Formula; Case; Method; Remark; Result
model SiOCH: methylated a-SiO2, 2.8 Si-CH3 nm⁻², 1.4 OH nm⁻²; "reaction O-H* + Ru(tmm)(CO)3 → O-Ru(CO)3(tmm·H)* (Ru(tmm)(CO)3 = tricarbonyl(trimethylenemethane)ruthenium) at a full inhibitor layer of 1,3-diisopropylimidazol-2-ylidene (bound by IiPr + H* → C9H17N2*; 0.7 per nm²), 1.45 nm² supercell"; HSE06-D3(BJ)//r2SCAN+rVV10; "not checked against measurements; one patch of a glass that a learned potential made; the slab may have a lower form"; "ΔE_TS (vs. separated reactants) 2.19 eV; transition-state energy relative to the adsorbed state 2.82 eV; transition-state energy difference between the inhibited and uninhibited surfaces (inhibited − uninhibited, each at its best site) 1.75 eV; reaction energy before product desorption, relative to the separated reactants 1.13 eV"
bare W(110) surface; "reaction Hf(NMe2)4 → Hf(NMe2)3* + NMe2* (Hf(NMe2)4 = tetrakis(dimethylamido)hafnium) at a full inhibitor layer of aniline (bound by aniline → C6H6N* + ½ H2; 2.7 per nm²), less one molecule per cell,, supercell area 1.48 nm², p_gas = 10 Pa"; transition-state theory on optB88-vdW//r2SCAN+rVV10; "not checked against measurements; from a constrained structure, not a true saddle; with estimated vibrations"; log10 of the first-order rate constant for reaction of the adsorbed species, in s⁻¹, at 250 °C -5.7
bare TiN(100); "reaction Ru(tmm)(CO)3 → Ru(tmm)(CO)2* + CO* (Ru(tmm)(CO)3 = tricarbonyl(trimethylenemethane)ruthenium) at a full inhibitor layer of butanoic acid (bound by nPrCOOH → C4H7O2* + ½ H2; 5.6 per nm²), less one molecule per cell,, 1.78 nm² cell"; optB88-vdW//r2SCAN+rVV10; "not checked against measurements; its electronic state is in doubt"; reaction energy before product desorption, relative to the separated reactants 0.42 eV
native oxide of molybdenum, modeled as amorphous MoO3 with 4.1 OH per nm²; reaction Ru(cymene)(chd) → Ru(cymene)* + chd (Ru(cymene)(chd) = (1,3-cyclohexadiene)(p-cymene)ruthenium), supercell area 1.46 nm², p_gas = 10 Pa; transition-state theory on r2SCAN+rVV10; "this method missed its lab check on sticking probabilities; a lower path may exist; an upper limit; from a constrained structure, not a true saddle; its electronic state is in doubt; one patch of a glass that a learned potential made; with estimated vibrations"; "log10(r_net / s⁻¹) per site at 150 °C, competing reactions neglected -6.9; log10(r_net / s⁻¹) per site at 250 °C, competing reactions neglected -3.2; log10(r_net / s⁻¹) per site at 350 °C, competing reactions neglected -1.1; log10(r_net / s⁻¹) per site at 450 °C, competing reactions neglected -1.0"
HfO2 (amorphous, bare surface); reaction Mo(CO)6 → MoC6O6* (in which its C bonds to the surface's O), supercell area 1.19 nm², p_gas = 10 Pa; transition-state theory on HSE06-D3(BJ)//r2SCAN+rVV10; "r2SCAN+rVV10 missed its lab check on sticking probabilities; one patch of a glass that a learned potential made; the product can fall back, so it assumes a further step that takes 1 s"; "log10(r_net / s⁻¹) per site at 150 °C, competing reactions neglected 1.6; log10(r_net / s⁻¹) per site at 250 °C, competing reactions neglected -1.4; log10(r_net / s⁻¹) per site at 350 °C, competing reactions neglected -3.5; log10(r_net / s⁻¹) per site at 450 °C, competing reactions neglected -5.1"
bare Ru(0001) surface; "reaction HfCl4 → HfCl3* + Cl* at a full inhibitor layer of 1,3-diisopropylimidazol-2-ylidene (bound by IiPr → C9H15N2* + ½ H2; 1.9 per nm²), less one molecule per cell,, 1.57 nm² supercell"; r2SCAN+rVV10; -; "transition-state Bader charge of the reacting Hf atom 2.06 e; transition-state Bader charge of the reacting Cl atom -0.54 e"
amorphous Al2O3 with 7.2 OH/nm²; reaction O-H* + SiPh(OMe)3 → O-SiPh(OMe)2* + MeOH (SiPh(OMe)3 = trimethoxy(phenyl)silane), 2.22 nm² supercell; r2SCAN+rVV10; "this method missed its lab check on barriers; a higher saddle may lie on the way; an unconfirmed saddle; one patch of a glass that a learned potential made; the saddle may be that of another motion; the slab has a lower form"; "transition-state energy relative to the adsorbed state 1.14 eV; ΔE_TS (vs. separated reactants) -0.53 eV"
bare Cu(111) surface; "H2O adsorbed on a full inhibitor layer of benzenethiol (bound by PhSH → C6H5S* + ½ H2; 5.4 per nm²), supercell area 1.48 nm², p_gas = 10 Pa"; transition-state theory on r2SCAN+rVV10; "this method missed its lab check on layers' densities and losses; includes a rearrangement of the surface"; lg θ_eq for molecular adsorption at 250 °C, with no reactions considered -12.0
bare Mo(110) surface; "reaction 2 SiC4H11O3* → Si2C4H13O6* + C4H9* at a full inhibitor layer of butyltrihydroxysilane (bound by Si(nBu)(OH)3 → SiC4H11O3* + ½ H2; 5.2 per nm²), 1.54 nm² supercell"; rev-vdW-DF2//r2SCAN+rVV10; "r2SCAN+rVV10 missed its lab check on layers' densities and losses; the products may lie far above their lowest places"; reaction energy with products adsorbed 2.01 eV
(2×1)-reconstructed Si(100) with each dimer capped by one OH and one H (OH groups all on the same side of the row); bis(cyclopentadienyl)ruthenium adsorbed, 1.18 nm² supercell; transition-state theory on HSE06-D3(BJ)//r2SCAN+rVV10; not checked against measurements; "activation energy for molecular desorption from the Arrhenius equation at 250 °C 0.75 eV; log10 k_des (k_des in s⁻¹) for desorption of the intact molecule at 150 °C 7.6; log10 k_des (k_des in s⁻¹) for desorption of the intact molecule at 250 °C 9.3; log10 k_des (k_des in s⁻¹) for desorption of the intact molecule at 350 °C 10.5; log10 k_des (k_des in s⁻¹) for desorption of the intact molecule at 450 °C 11.3"
amorphous Si3N4 with surface densities of 4.3 NH2 and 4.3 NH per nm²; bis(hexafluoroacetylacetonato)copper adsorbed, 2.33 nm² supercell; r2SCAN+rVV10; "a lower, reacted state exists; one patch of a glass that a learned potential made; the slab has a lower form"; "nearest-neighbour distance from the molecule's Cu to surface N 2.23 Å; nearest-neighbour distance from the molecule's F to surface H 2.14 Å; net Bader charge on the adsorbed molecule -0.19 e"